Within r2SCAN+rVV10, the (100) face of Ca-Nb-Ir-Al compound CaNbIr$_2$Al (I-4m2) (t$_{film}$ = 8.3 Å) is found to have a density of states within about 0.2 eV of the Fermi energy of 0.733 states/eV per atom.